{"formula": "gas-phase ligand exchange WOF4 + HN(CH3)2 → WO(N(CH3)2)F3 + HF", "xc": "ωB97X-D3(BJ)", "reacting W-F bond length in reactant 1 [angstrom]": 1.85, "Mayer bond order of the reacting W-F bond in the first reactant": 1.02, "q_Hirshfeld(W) in the first reactant [e]": 1.01, "r(H-N) for the reacting bond of reactant 2 [angstrom]": 1.01, "H-N Mayer BO (reacting bond, reactant 2)": 0.98}
{"formula": "post-reactive complex for WO(C2H5)F3 + Zn(C2H5)2 → WO(C2H5)2F2 + Zn(C2H5)F (ligand exchange, gas phase)", "case": "2S+1 = 1", "xc": "ωB97X-D3(BJ)", "r_W–F (bond cleaved in the reaction) [angstrom]": 2.14, "Mayer bond order of the reaction's scissile W–F bond": 0.37, "r_Zn–C (bond cleaved in the reaction) [angstrom]": 3.11, "Mayer bond order of the reaction's scissile Zn–C bond": 0.00, "W–C distance (bond formed in the reaction) [angstrom]": 2.14, "tungsten-carbon bond order from Mayer analysis for the bond that the reaction forms": 1.05}
{"formula": "gas-phase reaction WF6 + Si(NH2)(OSiH3)3 → W(NH2)F5 + SiF(OSiH3)3", "case": "second reactant: a molecular model of an amino group on oxide; surface modeled: silicon oxynitride", "xc": "ωB97X-D3(BJ)", "reacting W-F bond length in reactant 1 [angstrom]": 1.84, "Mayer bond order of the reacting W-F bond in the first reactant": 1.09, "q_Hirshfeld(W) in the first reactant [e]": 0.99, "r(Si-N) for the reacting bond of reactant 2 [angstrom]": 1.70, "Si-N Mayer BO (reacting bond, reactant 2)": 1.31, "q_Hirshfeld(Si) at the reaction site in reactant 2 [e]": 0.58}
{"formula": "activated complex in the gas-phase protolytic reaction between WCl2F4 and HCl that yields WCl3F3 and HF", "case": "on the singlet surface", "xc": "ωB97X-D3(BJ)", "interatomic distance R(W-F) of the cleaving bond [angstrom]": 2.09, "breaking-bond W-F MBO": 0.57, "interatomic distance R(H-Cl) of the cleaving bond [angstrom]": 1.46, "breaking-bond H-Cl MBO": 0.60, "W-Cl distance (forming bond) [angstrom]": 2.69, "Mayer's bond order for the nascent tungsten-chlorine bond": 0.55}